formula; symmetry; case; theory; result
InO6Y3; R-3, no. 148; Y vacancy (V_Y), growth conditions most conducive to defect formation; r2SCAN with HSE06 band edges; "ΔEf(q = +2) with the Fermi energy at the VBM 3.95 eV; ΔEf(q = +1) with the Fermi energy at the VBM 4.85 eV; ΔEf(q = 0) with the Fermi energy at the VBM 5.98 eV; ΔEf(q = -2) with the Fermi energy at the VBM 8.69 eV; ΔEf(q = -3) with the Fermi energy at the VBM 10.98 eV"
RhSSb; P213, no. 198; neutral S vacancy (V_S), S-rich limit; r2SCAN; formation energy 3.16 eV
Ag2In2TeS3; C2; (001) surface, ending in Ag over Te, from the bulk band edges; HSE06; CBM depth below vacuum 4.51 eV
ordered Mg0.5Zn0.5Se; R3m, no. 160; Se antisite on the Zn site (Se_Zn); r2SCAN+rVV10 with HSE06 band edges; "(-1/-2) thermodynamic transition level above the valence band edge 2.17 eV; (-1/-2) thermodynamic transition level below the conduction band edge 0.60 eV"
(110) Ag2Y surface; I4/mmm, no. 139; top layer Ag2Y, then Ag2Y; r2SCAN; workfunction 3.64 eV
Y3BiO7; P-1; neutral Y vacancy, site 2i at 0.27 0.48 0.39, Y-rich; r2SCAN; formation energy 12.47 eV
(211) Ca3Ga4Ni4 surface; I-43m, no. 217; top layer Ca (out of CaNiGa), then Ga and, on the other side, top layer NiGa (out of CaNiGa), then 2 Ni; r2SCAN; "average surface energy 1.25 J/m²; isotropic part of the mean tensile surface stress 1.1 N/m"
delta′-strontium metasilicate; -; Cl-for-O substitution (Cl_O), crystallographic site 4e at (0.4, 0.63, 0.55), synthesis conditions most favoring the defect; r2SCAN with HSE06 band edges; "ΔEf(q = +1) with the Fermi energy at the VBM -1.46 eV; ΔEf(q = -1) with the Fermi energy at the VBM 9.13 eV"